Simulation summary

According to PBEsol, MgHg2PbTe3S (P1) (remark: doubtful: the cell and its end members may not have kept one structure) has a ΔH_mix relative to PbHg2MgTe4 (I-4) and PbHg2MgS4 (I-4) of -9.070 meV atom⁻¹.